Simulation summary

| formula | space group | theory | result | lab value |
|---|---|---|---|---|
| Nd2TiO5 | Pnma | r²SCANh | mass density 5.86 g cm⁻³; energy above the convex hull of competing phases -25 meV per atom | - |
| Cd4Al6O12Te | I-43m | r2SCAN meta-GGA | mass density 4.27 g cm⁻³; energy above the convex hull of competing phases -15 meV per atom; energy of cohesion 5.25 eV per atom | - |
| BaGa3Sn | I4mm | r²SCAN+rVV10 | mass density 6.30 g cm⁻³; energy above the convex hull of competing phases 13 meV per atom; energy of cohesion 3.45 eV per atom; N(EF) 0.23 per eV per atom | - |
| GeAs4O12 | #60 | r2SCAN meta-GGA | mass density 3.51 g cm⁻³; energy above the convex hull of competing phases 86 meV per atom; energy of cohesion 4.15 eV per atom | - |
| Tl8Au | #139 | r2SCAN meta-GGA | mass density 11.66 g cm⁻³; energy above the convex hull of competing phases 37 meV per atom; energy of cohesion 2.21 eV per atom; N(EF) 0.60 per eV per atom | - |
| CrYB4 | #55 | revTPSS | mass density 5.30 g cm⁻³; N(EF) 0.02 per eV per atom | density = 5.14 g/cm³ (CrYB4 type) |
| TiZr3O8 | #121 | r2SCAN meta-GGA | mass density 5.61 g cm⁻³; energy above the convex hull of competing phases 22 meV per atom; energy of cohesion 7.32 eV per atom | - |
| GeI2 | R-3m | rev-vdW-DF2 | mass density 5.03 g cm⁻³; energy above the convex hull of competing phases -133 meV per atom | - |
| Sn2Ir2Sr | #129 | r²SCAN+rVV10 | mass density 10.73 g cm⁻³; energy above the convex hull of competing phases -15 meV per atom; energy of cohesion 5.34 eV per atom; N(EF) 0.46 per eV per atom | - |
| AlZnSbTe | #25 | r²SCAN+rVV10 | mass density 4.94 g cm⁻³; energy above the convex hull of competing phases 45 meV per atom; energy of cohesion 3.02 eV per atom | - |
| YTlS2 | #166 | r2SCAN meta-GGA | mass density 5.66 g cm⁻³; energy above the convex hull of competing phases -35 meV per atom; energy of cohesion 4.76 eV per atom | - |
| SnGaLa | #156 | r²SCAN+rVV10 | mass density 6.77 g cm⁻³; energy above the convex hull of competing phases -21 meV per atom; energy of cohesion 4.38 eV per atom; N(EF) 0.04 per eV per atom | - |
| Zn6VO16P3 | #1 | r2SCAN meta-GGA | mass density 4.04 g cm⁻³; energy above the convex hull of competing phases 12 meV per atom; energy of cohesion 4.78 eV per atom | - |
| BeZn3Te4 | #121 | r²SCAN+rVV10 | mass density 5.59 g cm⁻³; energy above the convex hull of competing phases 6 meV per atom; energy of cohesion 2.88 eV per atom | - |
| Rh3Sr2Sb | #166 | r2SCAN meta-GGA | mass density 8.20 g cm⁻³; energy above the convex hull of competing phases 22 meV per atom; energy of cohesion 4.33 eV per atom; N(EF) 0.51 per eV per atom | - |
| CuNaO | #139 | r²SCAN+U+rVV10 | mass density 3.86 g cm⁻³; energy above the convex hull of competing phases -45 meV per atom | - |
| Ga2Ta | #63 | optB86b-vdW | mass density 11.00 g cm⁻³; energy above the convex hull of competing phases 21 meV per atom; N(EF) 0.35 per eV per atom | - |
| RhAgTe4 | #10 | r2SCAN meta-GGA | mass density 7.36 g cm⁻³; energy above the convex hull of competing phases 22 meV per atom; energy of cohesion 3.14 eV per atom; N(EF) 0.32 per eV per atom | - |
| mcbirneyite (V2Cu3O8) | - | r²SCAN+U | mass density 4.50 g cm⁻³; energy above the convex hull of competing phases 6 meV per atom | density = 4.5 g/cm³ (mcbirneyite, calculated from X-ray cell) |
| Sc3ReO | Cmcm | r2SCAN meta-GGA | mass density 6.91 g cm⁻³; energy above the convex hull of competing phases 94 meV per atom; energy of cohesion 5.80 eV per atom; N(EF) 0.43 per eV per atom | - |
| ZnMnIn4S8 | Cm | r²SCAN+rVV10 | mass density 4.29 g cm⁻³; energy above the convex hull of competing phases 38 meV per atom; energy of cohesion 3.71 eV per atom | - |
| AlCu6Ge | #25 | r2SCAN meta-GGA | mass density 8.18 g cm⁻³; energy above the convex hull of competing phases 16 meV per atom; energy of cohesion 3.94 eV per atom; N(EF) 0.28 per eV per atom | - |
| Ca9Ge3O2 | P-3m1 | r2SCAN meta-GGA | mass density 3.15 g cm⁻³; energy above the convex hull of competing phases 59 meV per atom; energy of cohesion 3.92 eV per atom | - |
| BiCu5Y12 | #71 | r2SCAN meta-GGA | mass density 5.60 g cm⁻³; energy above the convex hull of competing phases 22 meV per atom; energy of cohesion 4.21 eV per atom; N(EF) 0.83 per eV per atom | - |
| CaPbTe2 | R-3m | r2SCAN meta-GGA | mass density 6.14 g cm⁻³; energy above the convex hull of competing phases 23 meV per atom; energy of cohesion 3.55 eV per atom | - |
| delta-TaN | #225 | r2SCAN meta-GGA | mass density 15.24 g cm⁻³; energy above the convex hull of competing phases 395 meV per atom; energy of cohesion 7.30 eV per atom; N(EF) 0.36 per eV per atom | density = 15.6 g/cm³ (δ, fcc); TaN (hexagonal, P-62m): cohesive energy = 7.8 eV per atom (atomization enthalpy at 298 K, thermochemical cycle) |
| Zn2CuSr2P3 | #194 | r2SCAN meta-GGA | mass density 4.68 g cm⁻³; energy above the convex hull of competing phases -2 meV per atom; energy of cohesion 3.46 eV per atom | - |
| SiS | #36 | r²SCAN+rVV10 | mass density 2.26 g cm⁻³; energy above the convex hull of competing phases 76 meV per atom; energy of cohesion 4.44 eV per atom | SiS (phase not stated): density = 1.853 g/cm³ (288 K) |
| stishovite (SiO2) | P42/mnm | r2SCAN meta-GGA | mass density 4.27 g cm⁻³; energy above the convex hull of competing phases 143 meV per atom; energy of cohesion 6.33 eV per atom | density = 4.291 g/cm³ (stishovite, 296 K, X-ray diffraction), cohesive energy = 1809.7 kJ/mol (stishovite, 298 K, enthalpy of atomisation from thermochemical data) |
| rock-salt ZrN | Fm-3m | DFT (PBEsol) | mass density 7.41 g cm⁻³; energy above the convex hull of competing phases -97 meV per atom; N(EF) 0.33 per eV per atom | density = 7.32 g/cm³ (theoretical density) |
| Ti4ON | #43 | r2SCAN meta-GGA | mass density 5.04 g cm⁻³; energy above the convex hull of competing phases 18 meV per atom; energy of cohesion 6.10 eV per atom; N(EF) 0.48 per eV per atom | - |
| SrNi2(PO4)2·2H2O | C2/m | r²SCAN+U | mass density 3.95 g cm⁻³; energy above the convex hull of competing phases -2 meV per atom | - |